Computed values

We ran optB88-vdW//r2SCAN+rVV10 on the reaction [C6H6N]* + SiH3(NSi2H6) → NSi2H6* + [C6H6N]SiH3 at a full inhibitor layer of aniline (bound by aniline → C6H6N* + ½ H2; 5.4 per nm²) on bare Cu(111) (1.48 nm² cell) (remark: not checked against measurements; a surface atom is drawn up, over an unknown barrier; an inhibitor lifts off the surface, over an unknown barrier; from a constrained structure, not a true saddle) and found that its transition-state energy relative to the separated reactants is 1.79 eV and its Ea from the adsorbed state is 2.28 eV.
When H2O adsorbed on a full inhibitor layer of 1-octanethiol (bound by OctSH → C8H17S* + ½ H2; 5.7 per nm²) on Ru (0001), bare (1.57 nm² cell) is calculated with rev-vdW-DF2//r2SCAN+rVV10 (remark: r2SCAN+rVV10 missed its lab check on layers' densities and losses), the molecular ΔE_ads (negative for binding) is -0.19 eV.
We ran transition-state theory on rev-vdW-DF2//r2SCAN+rVV10 on the reaction [C2H3O2]* + Ru(EtCp)(NC4H4) → EtCp* + [C2H3O2]Ru(NC4H4)* (Ru(EtCp)(NC4H4) = (ethylcyclopentadienyl)(pyrrolyl)ruthenium) at a full inhibitor layer of acetic acid (bound by AcOH → C2H3O2* + ½ H2; 5.6 per nm²) on pristine (100) surface of TiN (1.78 nm² cell, gas at 10 Pa) (remark: not checked against measurements; from a constrained structure, not a true saddle; its electronic state is in doubt; the final products' energy is unknown; with estimated vibrations) and found that its log10 of the site-normalized net reaction rate in s⁻¹ at 150 °C, with competing channels neglected is -59.0, its log10 of the site-normalized net reaction rate in s⁻¹ at 250 °C, with competing channels neglected is -47.9 and its log10 of the site-normalized net reaction rate in s⁻¹ at 350 °C, with competing channels neglected is -40.3.
We ran transition-state theory on ωB97M-V//r2SCAN+rVV10 on RuO4 adsorbed on low-cristobalite SiO2(101) carrying 4.9 Si-H moieties per nm² (1.63 nm² cell, gas at 10 Pa) (remark: not checked against measurements; a lower, reacted state exists) and found that its log10(equilibrium coverage) of the molecularly adsorbed species at 250 °C, as a fraction of sites and with reactions neglected is -8.7.
When tetraisopropoxohafnium adsorbed on a full inhibitor layer of (dimethylamino)trimethylsilane (bound by SiMe3(NMe2) + H* → SiC3H9* + C2H7N; 2.5 per nm²) on a-HfO2 with an OH site density of 6.7 sites/nm² (1.19 nm² cell, gas at 10 Pa) is calculated with transition-state theory on rev-vdW-DF2//r2SCAN+rVV10 (remark: not checked against measurements; crowded by its periodic images; one patch of a glass that a learned potential made; with estimated vibrations), the log10(equilibrium coverage) of the molecularly adsorbed species at 250 °C, as a fraction of sites and with reactions neglected is -8.5.
We ran transition-state theory on optB88-vdW//r2SCAN+rVV10 on the reaction HfCp(OMe)3 → C8H13HfO3* + H* (by C-H scission; HfCp(OMe)3 = (cyclopentadienyl)trimethoxohafnium) at a full inhibitor layer of butanethiol (bound by BuSH → C4H9S* + ½ H2; 6.1 per nm²) on W (110), bare (1.48 nm² cell, gas at 10 Pa) (remark: not checked against measurements; from a constrained structure, not a true saddle; the final products' energy is unknown; the inhibitors move aside, over an unknown barrier; with estimated vibrations) and found that its log10 of the site-normalized net reaction rate in s⁻¹ at 150 °C, with competing channels neglected is -70.1, its log10 of the site-normalized net reaction rate in s⁻¹ at 250 °C, with competing channels neglected is -58.1 and its log10 of the site-normalized net reaction rate in s⁻¹ at 350 °C, with competing channels neglected is -50.0.
When the reaction Ru(tmm)(CO)3 → C7H5O3Ru* + H* (by C-H scission, on the surface's metal atoms; Ru(tmm)(CO)3 = tricarbonyl(trimethylenemethane)ruthenium) on (110)-oriented Mo with a (2×1) superstructure of O in threefold hollows (one O per two surface Mo atoms) (1.12 nm² cell, gas at 10 Pa) is calculated with transition-state theory on r2SCAN+rVV10 (remark: this method missed its lab check on sticking probabilities; a lower, reacted state exists; assumes that the H is carried off; the saddle may be that of another motion), the log10 of the site-normalized net reaction rate in s⁻¹ at 150 °C, with competing channels neglected is -1.6, the log10 of the site-normalized net reaction rate in s⁻¹ at 250 °C, with competing channels neglected is -1.5, the log10 of the site-normalized net reaction rate in s⁻¹ at 350 °C, with competing channels neglected is -1.4 and the log10 of the site-normalized net reaction rate in s⁻¹ at 450 °C, with competing channels neglected is -1.3.
We ran rev-vdW-DF2//r2SCAN+rVV10 on (1,3-cyclohexadiene)(methylcyclopentadienyl)iridium adsorbed on amorphous Si3N4, surface groups: 4.3 NH2/nm² + 4.3 NH/nm² (1.16 nm² cell) (remark: not checked against measurements; one patch of a glass that a learned potential made; the slab has a lower form) and found that its molecular ΔE_ads (negative for binding) is -0.82 eV.
When the reaction MoH2(C5H5)* + H2 → MoH3* + CpH on amorphous Al2O3 with 7.2 OH per nm², carrying the product of O-H* + MoCp2H2 → O-MoH2(C5H5)* + CpH (1.11 nm² cell, gas at 10 Pa) is calculated with transition-state theory on rev-vdW-DF2//r2SCAN+rVV10 (remark: not checked against measurements; one patch of a glass that a learned potential made; the slab has a lower form), the −kB d ln k_des/d(1/T) of the gaseous product at 250 °C is 2.60 eV and the log10 k in s⁻¹ for the product desorption step at 250 °C is -6.4.